Computed values

N12 predicts that tetragonal Cs3AuI2 in I4/mmm, No. 139 has a direction-averaged hole mass mh (harmonic mean) of 1.429 m_0, a G_Hill of 4.04 GPa, a Hill-averaged Young's modulus of 10.29 GPa, an elastic constant C11 of 12.76 GPa and an elastic constant C12 of 7.81 GPa.
HSE06 predicts that La2PtAl3 in R-3m has a density of states within about 0.2 eV of the Fermi energy of 0.431 states/eV per atom.